BaPt2In in P63/mmc was studied in r2SCAN meta-GGA, where its field gradient Vzz (Ba) equals -15.6 ×10²¹ V/m², its field gradient's asymmetry (Ba) equals 0.00, its quadrupole coupling size (Ba) equals 89.0 MHz, its highest NQR line (Ba) equals 44.5 MHz, its field gradient Vzz (In) equals 21.7 ×10²¹ V/m² and its field gradient's asymmetry (In) equals 0.00.
RhIrAl4 in C2/m was studied in r2SCAN meta-GGA, where its colour CIELAB (L*) equals 72, its colour CIELAB (a*) equals 0.00, its colour CIELAB (b*) equals -1 and its colour CIELAB (C*) equals 1.
Cs2PbF6 in P-3m1 was studied in r2SCAN meta-GGA, where its gap slope with pressure equals 5.3 meV/GPa, its calculated gap slope with log volume equals -0.13 eV and its hydrostatic bulk modulus equals 24.1 GPa.
CuZn2WO6 in P21/c was studied in r2SCAN+U, where its energy of formation equals -1.66 eV/atom.
CdIn2SnBr6 in P4mm was studied in r2SCAN+rVV10, where its electrons per atom (filled shells, Cd 4d) equals 10, its band centre from the valence band top (filled shells, Cd 4d) equals -8.81 eV, its electrons per atom (filled shells, In 5s) equals 2.0, its band centre from the valence band top (filled shells, In 5s) equals -3.36 eV, its electrons per atom (filled shells, In 5p) equals 0.7 and its electrons per atom (filled shells, Sn 5s) equals 1.9.
Tl4Sn5S12 in P-1 was studied in HSE06 hybrid DFT, where its calculated band gap equals 2.08 eV. In the lab, it shows a band gap of 1.51 eV.
ordered Sr0.25Ca0.75Al2 in R3m was studied in r2SCAN meta-GGA, where its wavelength (dip in reflectance) equals 530 nm and its reflectance (dip in reflectance) equals 49 %.
Within r2SCAN+rVV10, KAgPo in P4/nmm is found to have an electron mass (in the ab plane) of 0.089 m_e and an electron mass (along c) of 0.12 m_e.
Within r2SCAN+rVV10, AuNb8Se20 in C2/m is found to have a states at the Fermi level per eV per atom of its element (Au 5d) of 0.027, a states at the Fermi level per eV per atom of its element (Nb 4d) of 0.80 and a states at the Fermi level per eV per atom of its element (Se 4p) of 0.12.
Within r2SCAN+rVV10, C12H12Br2CuN2O3 in P-1 is found to have a net moment of 0.00 μB/atom.
Within r2SCAN meta-GGA, LiPdH in P4/mmm is found to have a plasma frequency of 5.86 eV, a rms Fermi velocity of 9.75 ×10⁵ m/s, a resistivity times mean free path of 14.8 ×10⁻¹⁶ Ω m², a lowest plasma frequency of 5.45 eV, a highest plasma frequency of 6.06 eV and a resistivity times mean free path along best axis of 14.6 ×10⁻¹⁶ Ω m².
Within r2SCAN meta-GGA, Sr5Ti2N6 in P-1 is found to have a distance to the next valence band of 0.08 eV.
Within r2SCAN meta-GGA, Na4SiS4 in P-421c is found to have a mean electron mass of 0.33 m_e.
Within r2SCAN+U, LiBaVF6 in C2 is found to have an other spins edge below the valence band top of 3.49 eV and an other spins edge above the conduction band bottom of 1.25 eV.
Within r2SCAN meta-GGA, AuSbTeO6 in P-31c is found to have a field gradient Vzz (O) of -11.5 ×10²¹ V/m², a field gradient's asymmetry (O) of 0.79, a quadrupole coupling size (O) of 7.14 MHz and a highest NQR line (O) of 1.96 MHz.
RbBe2ScCl8 in R-3 was studied in r2SCAN+rVV10 shifted to the HSE06 gap, where its refractive index at 589 nm (across c) equals 1.79 and its refractive index at 589 nm (along c) equals 1.80.